DFT results

rev-vdW-DF2 predicts that SeTeW (space group P-3m1) (10% unlike-species pairs, C2/m ordering) has a total energy with respect to the C2/m configuration with 65% unlike-atom pairs of 15.85 meV/atom.
PET-OMAD-S+D3(BJ) (machine-learned potential) gives SSeW (space group C2/m) a total energy with respect to the C2/m configuration with 65% unlike-atom pairs of 8.162 meV/atom.